Simulation summary

With r2SCAN-D4//rev-vdW-DF2, we obtain for gaseous Al2(C4H11OSi)2(CH2SiMe3)4 in the saturated vapor over solid Al2(C4H11OSi)2(CH2SiMe3)4 (C4H11OSi has SMILES C[Si](C)(C)C[O-], CH2SiMe3 has SMILES C[Si](C)(C)[CH2-]) (molecular crystal, space group P-1, 2 formula units per primitive cell, hypothetical packing copied from the Ga analogue) (remark: the same calculation in rev-vdW-DF2 missed its lab check on differences between like compounds; melting and decomposition are ignored; this method overstates metal-organics' vapor pressures, on average over tenfold) an equilibrium mole fraction at the temperature corresponding to a vapor pressure of 1 mmHg of 1.
Calculations on a free-standing (100) film of 6 cation layers cut from body-centred tetragonal (P42/mnm) ZnO (indexed on a 5.5 × 5.5 × 3.3 Å cell, 2×1 cell, with 2 HF taken up on each face per 36 Å² cell) with one-shot HSE06 on r2SCAN+rVV10 orbitals and geometries (remark: this method missed its lab check; sensitive to the arrangement of H; the k-mesh can miss a band edge) yield a bulk-referenced ionization potential (average of the two surfaces) of 8.18 eV.
Calculations on a Se substitutional on O in m-ZrO2 (on the O site with 3 Zr neighbours at a mean 2.09 Å, net spin 0 μB at charge 0 and 1 μB at charge -1) with hybrid DFT (HSE06) (remark: from an extrapolated curve; such values missed their lab check) yield an E_rel (q = -1, from the q = 0 geometry) of 0.67 eV and a mean number of phonons emitted (Huang–Rhys factor) on relaxing in charge state -1 from the charge 0 geometry of 15.
With DFT (r2SCAN), we obtain for an H atom (neighbours In at 1.74 Å (which has 5 O); nearest O at 2.53 and 2.55 Å) at interstitial H (charge -1; as H on metal; nearest metals In at 1.7 Å, In at 2.7 Å, In at 2.9 Å, In at 3.3 Å and In at 3.4 Å) in amorphous InGaO_x (In/Ga = 2/1) (remark: such values missed their lab check, which had only other elements; a learned potential made the glass; usually not the lowest form at this charge; includes a lasting rearrangement of the glass) an electric quadrupole coupling constant C_Q of the ²H nucleus of 0.061 MHz and a η (EFG) of 0.03.
With rev-vdW-DF2//r2SCAN+rVV10, we obtain for the reaction ZnEt* → Zn* + Et* (further dissociation; following ZnEt2 → ZnEt* + Et*; the grafted Zn is bonded to three Co of the surface) on bare Co(0001) (0.84 nm² cell) (remark: not checked against measurements) a forward reaction barrier, Ea,fwd of 0.87 eV and a barrier for the reverse reaction of 0.64 eV.
Calculations on a Rh interstitial in GaN (charge +2, spin 1/2, about Cs symmetry, nucleus: N with 4 Ga at 1.94 to 2.06 Å and 1 Rh at 2.28 Å, 2.28 Å from the atom with the most spin) with hybrid DFT (HSE06) yield a principal component of A(¹⁴N) with the smallest absolute value of 34.3 MHz, an intermediate-magnitude principal value of the ¹⁴N hyperfine tensor of 34.3 MHz, a largest-magnitude principal value of the ¹⁴N hyperfine tensor of 49.5 MHz and a core-polarization contribution to the ¹⁴N isotropic hyperfine coupling constant of -4.59 MHz.
With DFT (r2SCAN), we obtain for an O atom (bonded to 4 Zn; 3.11 Å from the defect) at an O vacancy holding one H (charge +1; as H on metal; the missing O was bonded to 1 In and 3 Zn; nearest metals Zn at 2.0 Å, Zn at 2.2 Å, In at 2.6 Å, Zn at 2.7 Å and Zn at 3.2 Å) in amorphous InZnO_x (In/Zn = 1/5) (remark: such values missed their lab check; a learned potential made the glass) an electric quadrupole coupling constant C_Q of the O-17 nucleus of -2.62 MHz and a η (EFG) of 0.45.
Calculations on the etch step (*Si)GeCl3 → *SiCl + GeCl2(g) (GeCl2 leaving; once the site has reacted with 2 HCl) on Si0.5Ge0.5(100)-(2×1), with one Cl on each dimer atom (at the Ge that starts bonded to Cl at 2.15, Cl at 2.15, Cl at 2.15 and Si at 2.43 Å, whose 2.15 Å bond breaks, whose 2.43 Å bond breaks, 1.22 nm² cell) with r2SCAN+rVV10 (remark: this method missed its lab check on barriers; includes the strain of a crowded layer; may include the relief of strain in an etched pit; one random arrangement of the alloy) yield a ΔE‡_rev (adsorbed products → TS) of 0.99 eV.
With r2SCAN ΔSCF on r2SCAN+rVV10 geometries, we obtain for a Cl atom (in ClMo; bonded to Mo, and to 3 Ta of the surface) of reacted MoO2Cl2 (split into ClMo (on Ta), 2 × O (on Ta) and Cl (on Ta)) on bare θ-TaN(0001), ending in Ta (coverage 1.12 per nm²) (remark: its lab check passed, but had no case like this; the surface is metastable, as it has a lower form; other products may be lower) a BE(Cl 2p3/2) relative to the Fermi edge with single-line experimental calibration of 200.57 eV.
With DFT (r2SCAN), we obtain for a Zn atom (bonded to 4 O; 3.71 Å from the defect) at interstitial H (charge +1; as a hydroxyl; nearest metals Ga at 2.4 Å, Zn at 2.4 Å, Zn at 2.5 Å, Ga at 2.6 Å and Zn at 2.7 Å) in amorphous Ga-Zn oxide (Ga:Zn = 1:5) (remark: such values missed their lab check; a learned potential made the glass; the sign means little, as η is near 1) a zinc-67 quadrupolar coupling C_Q of 16.2 MHz and a η (EFG) of 0.97.
With r2SCAN on HSE06 geometries, we obtain for a S–Pt defect pair (S(Si)–Pt(Si)) in Si (charge -1, spin 1/2, about Cs symmetry, nucleus: Si with 1 Pt at 2.35 Å and 3 Si at 2.35 to 2.37 Å, 2.35 Å from the atom with the most spin, mean of 2 alike) (remark: this charge is never the stable one; the isotropic part lacks core polarization) a ²⁹Si isotropic hf coupling (Axx + Ayy + Azz)/3 of -121 MHz and a ²⁹Si anisotropic hyperfine parameter b (with A∥ = a + 2b) of -13.5 MHz.
With hybrid DFT (HSE06), we obtain for C on O's site with added H near the interface of amorphous Al2O3 on β-Ga2O3(-201) (3.4 Å into the β-Ga2O3 from interface 1) (remark: one site in one model; includes a wider rearrangement of the stack; this method missed its lab check) a charge transition level (CTL) +3/+1 with the β-Ga2O3 VBM set to zero of 2.52 eV.
Calculations on AlI2 adsorbed on (110)-oriented, Al/Co-terminated CoAl after prior adsorption of 6.6 Cl atoms per nm² (0.91 nm² cell) with RPBE//rev-vdW-DF2 (remark: the same calculation in rev-vdW-DF2 missed its lab check on clean surfaces; an adsorbed state may be short-lived; a bond is so stretched that an adsorbate may be little more than its pieces) yield a weakening of adsorption relative to the clean surface (positive if weaker) of 1.55 eV.
With rev-vdW-DF2, we obtain for the band of the Hf-N stretch of NH2 bonded to Hf (the higher in wavenumber of 2 such; one mode per cell) at the reacting site after the step N-HfCl2(NH2)* + NH3 → N-HfCl(NH2)2* + HCl (earlier: HfCl4 binds at N-H and loses Cl as HCl, then NH3 replaces the grafted group's Cl with NH2, releasing HCl) on β-Si3N4(0001) with 6.0 NH2/nm² and 6.0 NH/nm² (1.5 nm² cell) (remark: the product may have lower forms) a ⟨d⟩ of the stretching bonds of 2.088 Å.
With DD-PBE0 on HSE06 geometries, we obtain for an Os substitutional on Ti in antiferrodistortive TiSrO3 (charge -1, spin 1/2, about C4h symmetry, nucleus: Ti with 6 O at 1.90 to 1.99 Å, 3.89 Å from the atom with the most spin, mean of 4 alike) (remark: not checked against measurements; some of the distortion may be the host's own) a CQ(⁴⁷Ti) of 4.74 MHz.
Calculations on Ni on Ga's site at the P core of the perfect 60° dislocation in GaP (F-43m) (Burgers vector 1/2⟨110⟩, line along ⟨110⟩, glide plane (111), core structure: glide set, with a 5/7 ring and a single period, one defect per 15.4 Å of line) with HSE06 on r2SCAN geometries (remark: the same calculation in r2SCAN missed its lab check in Si; includes the potential of a charged line, which depends on the cell) yield a segregation energy to the dislocation with EF at VBM + 0.68 eV, sign chosen so that positive means attraction of 1.41 eV and a segregation energy to the dislocation with EF at VBM + 1.51 eV, sign chosen so that positive means attraction of 0.38 eV.
Calculations on a Zn atom (neighbours O at 1.98, 1.99 and 2.01 Å; H at 1.61 Å; nearest metal Zn at 2.92 Å; 1.61 Å from the defect) at interstitial H (charge -1; as H on metal; nearest metals Zn at 1.6 Å, In at 2.0 Å, In at 2.7 Å, Zn at 2.7 Å and Zn at 2.8 Å) in amorphous In-Zn oxide (In:Zn = 1:1) with DFT (r2SCAN) (remark: such values missed their lab check; a learned potential made the glass; usually not the lowest form at this charge; includes a lasting rearrangement of the glass) yield a zinc-67 quadrupolar coupling C_Q of -13.1 MHz and a η (EFG) of 0.69.
With hybrid DFT (HSE06), we obtain for ordinary Ge–Ge bond in the vicinity of the Ge(001)/GeO2 interface (1.1 Å into the Ge from interface 1, total charge 0, reaction: Ge-Ge + HCl → Ge-Cl + H-Ge) (remark: one path at one site in one model; may include a change elsewhere in the stack; not checked against measurements) an IS energy referenced to the separated reactants, neutral site and gas-phase HCl of 0.79 eV, a TS energy referenced to the separated reactants, neutral site and gas-phase HCl of 2.75 eV and a relative energy of the final state (zero: separated neutral site and HCl gas molecule) of 2.13 eV.
With transition-state theory on r2SCAN+rVV10 with PBEsol's prefactor, we obtain for a single Al adatom on Ir(110) (remark: this method missed its lab check on barriers; the program warned about an electronic state; the slab's magnetism may be an artefact) an adatom hop rate per path along the second-easiest diffusion direction at 25 °C of 1.1e-10 s⁻¹, an adatom hop rate per path along the second-easiest diffusion direction at 100 °C of 3.7e-06 s⁻¹, an adatom hop rate per path along the second-easiest diffusion direction at 250 °C of 0.55 s⁻¹ and an adatom hop rate per path along the second-easiest diffusion direction at 400 °C of 410 s⁻¹.
Calculations on acid-promoted Sn-O bond hydrolysis of SnF3-OSi(OH)3 by H3O⁺ in aqueous solution (cluster model of Sn silicate) (3 further explicit waters, etchant at 1 mol/L, hydrolysis) with ωB97M-V/SMD//B3LYP-D4 (remark: this method missed its lab check; the change with temperature is unreliable; the metal has fewer neighbors than in many solids, so may react far more easily than its film; the metal may hold too few waters; ωB97M-V's barriers on metals are below measured ones; forms with a further bridge, which can be much lower, were left out) yield a largest free energy barrier at 80 °C measured from the reactants or any preceding minimum of 46.6 kJ mol⁻¹, a common logarithm of the transition-state theory (TST) rate per bond per second in 1 molar etchant at 80 °C of 6.0, a largest free energy barrier at 160 °C measured from the reactants or any preceding minimum of 46.6 kJ mol⁻¹ and a common logarithm of the transition-state theory (TST) rate per bond per second in 1 molar etchant at 160 °C of 7.3.
Calculations on the reaction Ni(dmap)2* → Ni(CH3N(CH3)CH2C(CH3)O)(dmap)* + H* on Al/Ni-terminated NiAl(110) precovered with 4.9 C2H5 per nm² (1.64 nm² cell, dmap: 1-dimethylamino-2-propoxide) with RPBE//rev-vdW-DF2 (remark: the barrier may be too high, as the path starts above the reactants' lowest state; it binds differently on the clean surface) yield a transition-state destabilisation relative to the clean surface, both energies referenced to the gas (positive = less stable) of 1.32 eV.
Calculations on an In atom (bonded to 5 O; 2.81 Å from the defect) at interstitial H (charge -1; as H on metal; nearest metals In at 1.9 Å, In at 2.0 Å, In at 2.8 Å, Zn at 3.0 Å and In at 3.2 Å) in amorphous InZnO_x (In/Zn = 5/1) with LAK on r2SCAN geometries (remark: such values missed their lab check, which had only other elements; a learned potential made the glass; usually not the lowest form at this charge; includes a lasting rearrangement of the glass) yield a quadrupole coupling constant C_Q of ¹¹⁵In of -131 MHz.
With r2SCAN molecular dynamics, we obtain for a recoiling Te atom in Sb2Te3 (tetradymite structure, bonded to 3 Sb, 140-atom cell at 0 K, at r2SCAN+rVV10's lattice, kicked along [0.68 -1 0.32 0.05], 28° from pointing at a bonded neighbour, on a line that passes 1.2 Å from the Te atom 4.1 Å ahead, one trajectory after a recoil of 18.8 eV) a potential energy increase ΔU with respect to the ideal lattice after 885 fs of 7.21 eV.
With HSE06 ΔSCF, we obtain for the mean line of the regular O atoms inside the amorphous SiO2 in a stack of amorphous SiO2 on β-Ga2O3(001) (remark: one small model of the interface; includes this model's interface dipole) a core-level O 1s binding energy (from the valence band maximum of β-Ga2O3, calibrated to one measured line) of 528.75 eV.